Within DD-r2SCANH with spin-orbit coupling, In$_7$Te$_{10}$ (R32) is found to have a computed band gap of 1.83 eV.